DFT results

When the (111) surface of L12 hafnium trialuminide (HfAl3-terminated, with HfAl3 beneath) is calculated with r²SCAN, the outer atoms move out from slab middle (Hf) is -0.11 Å and the outer atoms move out from slab middle (Al) is 0.19 Å.

When the (010) surface of Ti5TaC5 [C2/m] (Ti5TaC5-terminated, with Ti5TaC5 beneath) is calculated with r²SCAN, the outer atoms move out from slab middle (Ta) is -0.13 Å and the outer atoms move out from slab middle (C) is 0.05 Å.

We ran r²SCAN on the (201) surface of La2Bi4O9 [C2] (O-terminated, with Bi and O beneath) and found that its outer atoms move out from slab middle (O) is -0.22 Å.

When the (010) surface of Pr2Ta2O7Cl2 [C2/m] (Pr2Ta2O7Cl2-terminated, with Pr2Ta2O7Cl2 beneath) is calculated with r²SCAN, the outer atoms move out from slab middle (Pr) is -0.10 Å, the outer atoms move out from slab middle (Ta) is -0.13 Å and the outer atoms move out from slab middle (Cl) is 0.36 Å.

We ran r2SCAN+U on the (001) surface of Ruddlesden-Popper Sr3Fe2O6 [I4/mmm] (O-terminated, with Sr beneath) and found that its outer atoms move out from slab middle (O) is -0.01 Å.

When the (010) surface of MgGa2S4 [C2/c] (ending in MgS2 over Ga2S2) is calculated with r²SCAN, the outer atoms move out from slab middle (S) is 0.16 Å and the outer atoms move out from slab middle (Mg) is -0.40 Å.

When the (110) surface of V3Sn [Pm-3n] (ending in half a plane of Sn over 2 V) is calculated with r²SCAN, the outer atoms move out from slab middle (Sn) is 0.04 Å.

When the (001) surface of marcasite lithium superoxide (LiO2-terminated, with LiO2 beneath) is calculated with r²SCAN, the outer atoms move out from slab middle (O) is -0.03 Å and the outer atoms move out from slab middle (Li) is -0.25 Å.

When the (023) surface of alpha-PbO2-type stannic oxide (terminated by Sn0.25O0.5 (out of SnO2), with Sn0.75O1.5 (out of SnO2) and SnO2 beneath) is calculated with r²SCAN, the outer atoms move out from slab middle (Sn) is -0.35 Å.

When the (210) surface of Zr2Sn [Pnma] (Sn-terminated, with 2 Zr beneath) is calculated with r²SCAN, the outer atoms move out from slab middle (Sn) is 0.30 Å.

When the (001) surface of BaNi2Si [Pmmn] (Ba-terminated, with Ni2Si beneath) is calculated with r²SCAN, the outer atoms move out from slab middle (Ba) is -0.11 Å.

When the (112) surface of Cs2CuF6 [I4/mmm] (terminated by 2 F, with Cs2CuF2 beneath) is calculated with r²SCAN, the outer atoms move out from slab middle (F) is -0.11 Å.

When the (001) surface of Sm(NH2SO3)3·H2O [P-1] (terminated by O (out of SO), with half a layer of O, H, S (out of SO) and N2HO beneath) is calculated with r2SCAN+rVV10, the outer atoms move out from slab middle (O) is 0.25 Å.

When the (0001) surface of NbBS [R-3m] (ending in S over Nb) is calculated with r2SCAN+rVV10, the outer atoms move out from slab middle (S) is 0.00 Å.

When the (100) surface of orthorhombic cesium lead tribromide (Br-terminated, with Cs beneath) is calculated with r2SCAN+rVV10, the outer atoms move out from slab middle (Br) is -0.02 Å.

We ran r²SCAN on the (010) surface of FePSe [P2_1/c] (PSe-terminated, with Fe beneath) and found that its outer atoms move out from slab middle (Se) is 0.10 Å and its outer atoms move out from slab middle (P) is -0.13 Å.

When the (101) surface of Ba2Gd(BO3)2Cl [P2_1/m] (Cl-terminated, with 2 O beneath) is calculated with r²SCAN, the outer atoms move out from slab middle (Cl) is 0.23 Å.

When the (110) surface of Na2VO(P2O7) [P21/c] (ending in O over O and O) is calculated with r2SCAN+U, the outer atoms move out from slab middle (O) is 0.68 Å.

We ran r²SCAN on the (111) surface of Ba3Ga2N4 [Pnna] (ending in Ba over Ga and N) and found that its outer atoms move out from slab middle (Ba) is -0.07 Å.

We ran r²SCAN on the (111) surface of Ca3AlO [Pm-3m] (ending in half a plane of O over Ca3Al) and found that its outer atoms move out from slab middle (O) is -0.44 Å.

We ran r²SCAN on the (21-30) surface of wurtzite gallium(III) nitride (GaN-terminated, with GaN beneath) and found that its outer atoms move out from slab middle (Ga) is -0.23 Å and its outer atoms move out from slab middle (N) is 0.01 Å.

When the (114) surface of TbBi2O4Br [P4/mmm] (BiO2-terminated, with TbBr beneath) is calculated with r²SCAN, the outer atoms move out from slab middle (Bi) is 0.01 Å and the outer atoms move out from slab middle (O) is -0.13 Å.

We ran r²SCAN on the (010) surface of C-type erbium disilicate (Er-terminated, with 2 O beneath) and found that its outer atoms move out from slab middle (Er) is -0.24 Å.

We ran r²SCAN on the (110) surface of YAgSe2 [P-421m] (ending in half a plane of Ag over Se) and found that its outer atoms move out from slab middle (Ag) is -0.94 Å.